First-principles data

Sr3ZnO4 [No. 65] by DFT (r2SCAN) (remark: doubtful) -> hole effective mass (harmonic mean over directions) 0.920 m0